Computed values

Crystal, Symmetry, Functional, Total magnetic moment per atom [μ_B/atom]
WHf₃N₆, "Ia3̄, No. 206", r²SCAN, 0.00
V₂B, "P4₂/mnm, No. 136", r²SCAN, 0.00
SnMgBa, "P4/nmm, No. 129", rev-vdW-DF2, 0.00
ZrSiTe, "P4/nmm, No. 129", r2SCAN+D4, 0.00
Ag₅KSi₃O₉, "P2₁2₁2₁, No. 19", r²SCAN, 0.00
AuPd₂Ra₂, "Cmcm, No. 63", r²SCAN, 0.00
CaGe₂As₂, "R3̄m, No. 166", r2SCAN+rVV10, 0.00
NbHfAs, "Pnma, No. 62", r²SCAN, 0.00